DFT results

Q: What does r²SCAN give for Sn at the Si position in sinoite (Si$_2$ON$_2$) (remark: this charge state isn't settled)?
A: The minimum Sn–O interatomic distance in charge state +1 is 1.95 angstrom and the displacement of Sn from the lattice site in charge state +1 is 0.14 angstrom.

Task: estimate the HSE result for Sn at the Te position in paratellurite (TeO$_2$).
Answer: minimum Sn–O interatomic distance in charge state 0 1.94 angstrom, displacement of Sn from the lattice site in charge state 0 0.37 angstrom, minimum Sn–O interatomic distance in charge state -2 2.13 angstrom and displacement of Sn from the lattice site in charge state -2 0.24 angstrom

Task: estimate the HSE result for Sn on Ba's site in tetragonal BaTiO3 (P4mm) (remark: the perfect host is probably unstable at 0 K).
Answer: minimum Sn–O interatomic distance in charge state +2 2.04 angstrom, displacement of Sn from the lattice site in charge state +2 0.94 angstrom, minimum Sn–O interatomic distance in charge state +1 2.11 angstrom, displacement of Sn from the lattice site in charge state +1 0.81 angstrom, minimum Sn–O interatomic distance in charge state 0 2.26 angstrom and displacement of Sn from the lattice site in charge state 0 0.58 angstrom

Q: What does r²SCAN give for Sn at the In position in bixbyite In$_2$O$_3$ (lattice site of multiplicity 8 and Wyckoff letter a, bonded to 6 O, bond lengths averaging 2.18 Å)?
A: The minimum Sn–O interatomic distance in charge state +1 is 2.09 angstrom and the displacement of Sn from the lattice site in charge state +1 is 0.00 angstrom.

Task: estimate the r²SCAN result for Sn at the Ti position in anatase TiO$_2$ (I4$_1$/amd, no. 141).
Answer: minimum Sn–O interatomic distance in charge state +2 1.97 angstrom, displacement of Sn from the lattice site in charge state +2 0.07 angstrom, minimum Sn–O interatomic distance in charge state +1 2.01 angstrom, displacement of Sn from the lattice site in charge state +1 0.03 angstrom, minimum Sn–O interatomic distance in charge state 0 2.00 angstrom and displacement of Sn from the lattice site in charge state 0 0.00 angstrom

Q: What does HSE give for Sn at the Dy position in cubic Dy$_2$O$_3$ (lattice site of multiplicity 8 and Wyckoff letter a, bonded to 6 O, bond lengths averaging 2.28 Å)?
A: The minimum Sn–O interatomic distance in charge state +1 is 2.10 angstrom, the displacement of Sn from the lattice site in charge state +1 is 0.00 angstrom, the minimum Sn–O interatomic distance in charge state -1 is 2.41 angstrom and the displacement of Sn from the lattice site in charge state -1 is 0.03 angstrom.

Task: estimate the DD-RSH-CAM result for Sn at the Zr position in monoclinic ZrO$_2$ (P2$_1$/c, no. 14) (remark: this charge state isn't settled).
Answer: minimum Sn–O interatomic distance in charge state +2 2.01 angstrom, displacement of Sn from the lattice site in charge state +2 0.24 angstrom, minimum Sn–O interatomic distance in charge state 0 2.03 angstrom, displacement of Sn from the lattice site in charge state 0 0.06 angstrom, minimum Sn–O interatomic distance in charge state -2 2.14 angstrom and displacement of Sn from the lattice site in charge state -2 0.16 angstrom

Task: estimate the HSE result for Sn at the Hf position in m-HfO$_2$ (remark: this charge state isn't settled).
Answer: minimum Sn–O interatomic distance in charge state +2 2.02 angstrom, displacement of Sn from the lattice site in charge state +2 0.22 angstrom, minimum Sn–O interatomic distance in charge state 0 2.03 angstrom, displacement of Sn from the lattice site in charge state 0 0.05 angstrom, minimum Sn–O interatomic distance in charge state -2 2.13 angstrom and displacement of Sn from the lattice site in charge state -2 0.13 angstrom

Task: estimate the r²SCAN result for Sn at the Ga position in alpha-Ga$_2$O$_3$.
Answer: minimum Sn–O interatomic distance in charge state +1 2.01 angstrom and displacement of Sn from the lattice site in charge state +1 0.02 angstrom

Q: What does HSE give for Sn on Y's site in cubic Y2O3 (Ia-3) (on the 8a site with 6 O neighbours at a mean 2.28 Å)?
A: The minimum Sn–O interatomic distance in charge state +1 is 2.12 angstrom, the displacement of Sn from the lattice site in charge state +1 is 0.00 angstrom, the minimum Sn–O interatomic distance in charge state -3 is 2.38 angstrom and the displacement of Sn from the lattice site in charge state -3 is 0.75 angstrom.

Task: estimate the r²SCAN result for Sn on Si's site in HfSiO4 (I41/amd) (remark: this charge state isn't settled).
Answer: minimum Sn–O interatomic distance in charge state +1 1.85 angstrom and displacement of Sn from the lattice site in charge state +1 0.34 angstrom

Q: What does HSE give for Sn at the La position in rhombohedral perovskite LaAlO$_3$?
A: The minimum Sn–O interatomic distance in charge state +1 is 2.12 angstrom, the displacement of Sn from the lattice site in charge state +1 is 0.55 angstrom, the minimum Sn–O interatomic distance in charge state -1 is 2.55 angstrom and the displacement of Sn from the lattice site in charge state -1 is 0.03 angstrom.

Q: What does r²SCAN give for Sn on Y's site in YAG (Y3Al5O12) (Ia-3d)?
A: The minimum Sn–O interatomic distance in charge state +1 is 2.16 angstrom and the displacement of Sn from the lattice site in charge state +1 is 0.02 angstrom.